Computed values

H2 adsorbed on a full inhibitor layer of aniline (bound by aniline → C6H6N* + H*; 4.5 per nm²) on bare C54-TiSi2(001) slab (1.57 nm² cell, gas at 10 Pa) was studied in transition-state theory on optB88-vdW//r²SCAN+rVV10 (remark: r2SCAN+rVV10 missed its lab check on layers' densities and losses; the slab has a lower form), where its log10 of the equilibrium fractional coverage by the intact molecule, ignoring reactions (250 °C) equals -9.6.

HfCl4 adsorbed on a full inhibitor layer of butanethiol (bound by BuSH → C4H9S* + ½ H2; 5.6 per nm²) on bare Cu(110) (1.08 nm² cell, gas at 10 Pa) was studied in transition-state theory on rev-vdW-DF2//r²SCAN+rVV10 (remark: not checked against measurements; with estimated vibrations), where its log10 of the equilibrium fractional coverage by the intact molecule, ignoring reactions (250 °C) equals -10.6.

Within transition-state theory on ωB97M-V//r²SCAN+rVV10, (cyclopentadienyl)tris(dimethylamido)hafnium adsorbed on β-phase Si3N4 (0001) facet with areal densities [Si-H] = 6.0 nm⁻² and [NH] = 6.0 nm⁻² (1.50 nm² cell, gas at 10 Pa) (remark: not checked against measurements) is found to have a log10 of the equilibrium fractional coverage by the intact molecule, ignoring reactions (250 °C) of -6.8.

Within transition-state theory on r²SCAN+rVV10, H2 adsorbed on amorphous WO3 with 4.1 OH/nm² (native-oxide model for W) after O-H* + MoCl5 → O-MoCl4* + HCl (1.46 nm² cell, gas at 10 Pa) (remark: not checked against measurements; one patch of a glass that a learned potential made; the precursor's own reaction is doubtful) is found to have a log10 of the equilibrium fractional coverage by the intact molecule, ignoring reactions (250 °C) of -6.7.

HfCl4 adsorbed on a full inhibitor layer of dichlorodimethylsilane (bound by SiMe2Cl2 + H* → SiC2H6Cl* + HCl; 3.3 per nm²) on a-HfO2 slab with 6.7 surface OH per nm² (1.19 nm² cell, gas at 10 Pa) was studied in transition-state theory on rev-vdW-DF2//r²SCAN+rVV10 (remark: not checked against measurements; one patch of a glass that a learned potential made; with estimated vibrations), where its log10 of the equilibrium fractional coverage by the intact molecule, ignoring reactions (250 °C) equals -8.8.

MoCl5 adsorbed on a full inhibitor layer of 3-hexyne (bound by hexyne → C6H9* + ½ H2; 3.2 per nm²), less one molecule per cell, on bare cubic TaN(100), distorted (1.54 nm² cell, gas at 10 Pa) was studied in transition-state theory on rev-vdW-DF2//r²SCAN+rVV10 (remark: not checked against measurements; its electronic state is in doubt; the ideal slab's distortion is peculiar to this cell; with estimated vibrations), where its log10 of the equilibrium fractional coverage by the intact molecule, ignoring reactions (400 °C) equals 0.0.

H2 adsorbed on a full inhibitor layer of ethanol (bound by EtOH + OH* → C2H5O* + H2O; 5.7 per nm²) on wurtzite CoO(0001) with 5.7 bridging OH per nm² (a model of cobalt's native oxide) (1.40 nm² cell, gas at 10 Pa) was studied in transition-state theory on HSE06-D3(BJ)//r²SCAN+rVV10 (remark: r2SCAN+rVV10 missed its lab check on layers' densities and losses; includes a rearrangement of the surface; the reference surface relaxed to a lower form), where its log10 of the equilibrium fractional coverage by the intact molecule, ignoring reactions (250 °C) equals -8.3.

MoCl5 adsorbed on a full inhibitor layer of butanethiol (bound by BuSH → C4H9S* + ½ H2; 6.1 per nm²) on bare Co(0001) (1.47 nm² cell, gas at 10 Pa) was studied in transition-state theory on rev-vdW-DF2//r²SCAN+rVV10 (remark: not checked against measurements; the adsorbed precursor is ionized, so this holds only at about one per cell; with estimated vibrations), where its log10 of the equilibrium fractional coverage by the intact molecule, ignoring reactions (400 °C) equals -6.3.

Within transition-state theory on rev-vdW-DF2//r²SCAN+rVV10, tris(methylcyclopentadienyl)yttrium adsorbed on amorphous SiO2 with 4.1 OH per nm² (1.45 nm² cell, gas at 10 Pa) (remark: not checked against measurements; one patch of a glass that a learned potential made; the slab has a lower form) is found to have a log10 of the equilibrium fractional coverage by the intact molecule, ignoring reactions (250 °C) of -4.5.

Within transition-state theory on rev-vdW-DF2//r²SCAN+rVV10, AlCl3 adsorbed on a full inhibitor layer of (dimethylamino)trimethylsilane (bound by SiMe3(NMe2) → SiC5H14N* + ½ H2; 2.0 per nm²), less one molecule per cell, on bare Mo(110) (1.54 nm² cell, gas at 10 Pa) (remark: not checked against measurements; with estimated vibrations) is found to have a log10 of the equilibrium fractional coverage by the intact molecule, ignoring reactions (250 °C) of 0.0.

MoO2Cl2 adsorbed on a full inhibitor layer of (dimethylamino)dimethyl(3,3,3-trifluoropropyl)silane (bound by SiMe2(C2H4CF3)(NMe2) + H* → SiC5H10F3* + C2H7N; 1.8 per nm²), less one molecule per cell, on a-Al2O3 slab with 7.2 surface OH per nm² (1.11 nm² cell, gas at 10 Pa) was studied in transition-state theory on ωB97M-V//r²SCAN+rVV10 (remark: not checked against measurements; one patch of a glass that a learned potential made; the slab has a lower form; with estimated vibrations), where its log10 of the equilibrium fractional coverage by the intact molecule, ignoring reactions (400 °C) equals -2.8.

Tetraisopropoxohafnium adsorbed on Si(100)-(2×1), with one H on each dimer atom (2.36 nm² cell, gas at 10 Pa) was studied in transition-state theory on ωB97M-V//r²SCAN+rVV10 (remark: not checked against measurements), where its log10 of the equilibrium fractional coverage by the intact molecule, ignoring reactions (250 °C) equals -7.4.